HSE06 predicts that CuHg2GaTe4 (#82) has an energy of formation of -0.35 eV/atom. SevenNet-l3i5 (machine-learned potential) predicts that Ca2SiSe4 (#65) has an energy of formation of -1.18 eV/atom. PBEsol gives Hf2ZrN (#65) an energy of formation of -1.02 eV/atom. PET-OMat-S (machine-learned potential) predicts that BeTl2SnTe4 (#42) has an energy of formation of -0.26 eV/atom. MACE-MPA-0 (machine-learned potential) gives ordered Cs2PdTe1.5Se0.5 (#12) (Cm site ordering, fraction of unlike pairs = 0%) an energy of formation of -0.84 eV/atom. MACE-MPA-0 (machine-learned potential) gives La2CrIr3P4 (P-4m2) an energy of formation of -1.00 eV/atom. vdW-DF2 gives Sc2Ru4GaZn (#123) an energy of formation of -0.32 eV/atom. r2SCAN gives LuRuZn4 (#216) an energy of formation of -0.35 eV/atom. PBEsol gives Ag6Cu3AlIn2 (C2/m) an energy of formation of -0.01 eV/atom. HSE06 predicts that ordered Mg0.5Zn0.5S0.25Se0.5Te0.25 (#38) has an energy of formation of -1.04 eV/atom. LDA predicts that MgMnRh2 (Fm-3m) (remark: not the ground state; doubtful: it includes the strain energy of another functional's geometry) has an energy of formation of -0.16 eV/atom. r2SCAN+rVV10 predicts that FeTe3 (P21/m) (remark: doubtful: it includes the strain energy of another functional's geometry) has an energy of formation of 0.17 eV/atom. r2SCAN+D3(BJ) predicts that Cu2CrCl6 (R3) has an energy of formation of -0.98 eV/atom. r2SCAN predicts that ordered Sn0.5Ge0.5C5 (#156) has an energy of formation of 0.87 eV/atom. PET-OMat-S (machine-learned potential) gives BaSr4Mg (#38) an energy of formation of 0.06 eV/atom. r2SCAN predicts that Ta3NbO5 (#8) has an energy of formation of -2.10 eV/atom. optB86b-vdW gives AuPF6 (#216) (remark: doubtful: it includes the strain energy of another functional's geometry) an energy of formation of -2.00 eV/atom. LDA gives ordered In1.5Ga0.5PBi (#38) (remark: doubtful: it includes the strain energy of another functional's geometry) an energy of formation of 0.00 eV/atom. PET-MAD-S 1.6 (machine-learned potential) predicts that Rb4In4Po3Te (#8) has an energy of formation of -0.75 eV/atom. r2SCAN gives TiNi2Sb (#225) (remark: doubtful: it includes the strain energy of another functional's geometry) an energy of formation of -0.37 eV/atom. LDA predicts that Ta4V6GeSi (P-3m1) (remark: doubtful: it includes the strain energy of another functional's geometry) has an energy of formation of -0.30 eV/atom. SevenNet-0 (machine-learned potential) predicts that Fe5Co2Ge (#139) has an energy of formation of -0.06 eV/atom. r2SCAN predicts that Ag2GeTe3 (#36) (remark: doubtful: it includes the strain energy of another functional's geometry) has an energy of formation of -0.08 eV/atom. PBEsol gives ordered Cd0.5Mg0.5Se (#156) an energy of formation of -0.88 eV/atom. PBEsol predicts that CaLaAlSn (Amm2) has an energy of formation of -0.56 eV/atom. MS-B86bl predicts that CaMgF4 (#63) (remark: doubtful: it includes the strain energy of another functional's geometry) has an energy of formation of -3.49 eV/atom. PBEsol gives Au6Pt5 (#71) an energy of formation of 0.14 eV/atom. PBEsol predicts that Nb2Ru5Co (#47) has an energy of formation of -0.14 eV/atom. MACE-MPA-0 (machine-learned potential) predicts that Y3Ir (#63) has an energy of formation of -0.53 eV/atom. MS1 gives BaAg2TiTeS2Se (P1) an energy of formation of -1.00 eV/atom. PET-OMAD-S (machine-learned potential) predicts that CaIn2GeCl6 (#146) has an energy of formation of -1.27 eV/atom. PET-OMat-S (machine-learned potential) predicts that GeSi2 (Cmcm) has an energy of formation of 0.46 eV/atom.